Calculated properties

Task: estimate the r²SCAN result for rhombohedral Ca$_{2}$Al$_{3}$Zr$_{14}$N$_{19}$ (R3m, rhombohedral).
Answer: magnetic moment 0.0 μB/atom

Q: What does r²SCAN give for tetragonal Ag$_{2}$Sn$_{2}$Si$_{3}$P$_{6}$ (I$\bar{4}$2m, tetragonal)?
A: The magnetic moment is 0.0 μB/atom.

Task: estimate the r²SCAN result for DyCu2P2 (P-3m1) (remark: 4f moments left out).
Answer: magnetic moment 0.0 μB/atom

Q: What does r²SCAN give for trigonal NbBe$_{2}$C$_{2}$ (P$\bar{3}$m1, trigonal)?
A: The magnetic moment is 0.0 μB/atom.